Computed values

Q: What does LDA give for HgGa₄P₄S [R3m]?
A: The computed minimum direct energy gap is 1.018 eV.

Task: estimate the TASK result for B3PAsSb [P3m1].
Answer: computed minimum direct energy gap 1.851 eV